DFT results

At the HSE06 level, a Sn substitutional on As (SnAs) in CuAu-ordered GaAlAs2 (atomically ordered alloy) shows a nearest-neighbour distance d_NN of Sn (neighbour: Al), charge 0 of 2.57 Å and a tin displacement from the lattice site in the 0 charge state of 0.08 Å.